Calculations on interstitial Al in α-Al2O3 (space group R-3c) (charge -2, spin 1/2, about C3 symmetry, nucleus: Al with 3 O at 1.89 Å, part of the defect and with the most spin) with DD-PBE0 on HSE06 geometries (remark: the state is in doubt) yield a quadrupole coupling constant CQ(²⁷Al) of -31.8 MHz and a site spin magnetisation (Voronoi-cell integration) of 0.328 electrons.